Task: estimate the r2SCAN result for a Ga atom (bonded to 4 O; 1.97 Å from the defect) at an O vacancy (charge 0; the missing O was bonded to 2 In, 1 Ga and 1 Zn; nearest metals Ga at 2.0 Å, Zn at 2.5 Å, In at 2.6 Å, In at 2.9 Å and Zn at 3.3 Å) in InGaZnO4 (amorphous, low density, 4.75 g/cm³) (remark: not checked against measurements; a learned potential made the glass; with the core hole its sign may differ).
Answer: initial-state ΔBE(Ga 1s) vs. the Ga mean in the defect-free film 0.24 eV and initial-state contribution to the Ga 1s binding energy shift, referenced to the same atom with no defect present 0.03 eV